- Li2HgSiSe4 [#40]: DFT (r2SCAN) electron band mass 0.15 mₑ
- TiRuCoCu [#47]: MACE-MPA-0 (machine-learned potential) (remark: doubtful: it relaxed to a cell whose proportions differ from the given one's by over 8%) V/N 13 Å^3/atom
- Li2SnGeS4 [#8]: DFT-LDA enthalpy of formation -0.9 eV atom⁻¹
- Ba2BiNbO6 [C2/m]: SevenNet-0+D3(BJ) (machine-learned potential) lowest zone-center optical phonon frequency (negative if imaginary) 57.69 cm⁻¹
- Zr4NbCN4 [#160]: MACE-MPA-0 (machine-learned potential) c44 157.0 GPa, Poisson's ratio (Hill) 0.285, longitudinal wave speed cL in a polycrystal 7.856 km s⁻¹, transverse elastic wave velocity in the polycrystal 4.306 km s⁻¹, θD from elastic constants 622.0 K
- Mg5Mn2Se3Te4 [#160]: PET-OMat-S+D3(BJ) (machine-learned potential) (remark: without LO-TO splitting) top zone-centre optical mode 301 cm⁻¹
- V4ZnC2As [#187]: DFT (r2SCAN) V/N 12 Å^3/atom
- C28H24N2O4S4 [#2], at 1.5 GPa: rVV10 (remark: doubtful: the cell isn't fully relaxed) directionally averaged hole effective mass (harmonic mean) 9.120 mₑ
- Sr2MnWO6 [#14], +0.8% biaxial strain in the (100) plane: DFT (r2SCAN) (remark: not the ground state) magnetic moment per atom 0.5 μB per atom
- IrPt5 [#12], at 16 GPa: r2SCAN+rVV10 DOS near EF (about ±0.2 eV) 1.386 states/eV per atom
- Mg3Zn4Te7 [Cm]: hybrid DFT (HSE06) mass per unit volume 4.696 g/cm3, mean nearest-neighbour (NN) spacing 2.691 Å, lattice parameter a 14.73 Å, unit-cell edge length b 4.430 Å, unit-cell parameter c 13.38 Å, β (conventional cell) 95.88 deg
- Ag2CdSiS2Se2 [#5], -1.6% uniaxial strain along [010]: DFT (r2SCAN) directionally averaged hole effective mass (harmonic mean) 1.000 mₑ, strain energy 0.571 meV per atom, uniaxial stress (+ tensile, − compressive) -0.446 GPa
- Ba3SrSn2O6 [#164]: EV93 theoretical bandgap energy 2.2 eV
- Y3Mn3Zn2N2 [#166]: hybrid DFT (HSE06) magnetic moment per atom 1.2 μB per atom
- PbHf2ZrO7 [#11]: hybrid DFT (HSE06) theoretical smallest valence-to-conduction band gap at the same k-point 4.604 eV
- TaSn4S7Se3 [P3m1]: HSE06+D3(BJ) theoretical bandgap energy 0.0 eV